Calculated properties

PBEsol gives Va_Al⁰ in cubic AlSb (supercell of 54 atoms) an average outward displacement of the defect's nearest neighbors of -0.278 Å and a maximum displacement of a host atom from its unrelaxed position of 0.278 Å.
WC predicts that S_N (site 3 of 3) in HfZrTiN3 (C2, no. 5) (1 of 15 replaced) (remark: doubtful: it includes the strain energy of another functional's geometry) has a substitution energy E_sub of 2.5 eV.
MEAM (force field) predicts that NiPt (P-6m2, no. 187) has an average volume per atom of 13 Å³/atom.
LDA predicts that the (010) surface of InGaAlBSb4 (Cm) (4.3 Å film) has an electron affinity of 4.1 eV.
PET-OMat-S (machine-learned potential) predicts that Si_Ge⁰ in Pt2GeSi (Pmma, no. 51) (32-atom host supercell, chemical potentials taken from the elemental phases) has a ΔE_f of -0.5 eV.
r2SCAN gives Sb_S in a sheet of GeS (6.25% Sb substitution) (remark: doubtful) a net μ_spin per cell of 0.500 Bohr magnetons and a maximum local spin moment of 0.055 Bohr magnetons.
PBE predicts that the (100) surface of α-PbO2-type GeO2 (Pbcn) (6.5 Å film) has an IP of 8.4 eV.
PBE gives rocksalt ZrN(110) (Fm-3m, no. 225) (film 4.8 angstroms in thickness) an E_vac − E_F of 3.1 eV. As measured, ZrN (Fm-3m) has a work function of 3.9 eV.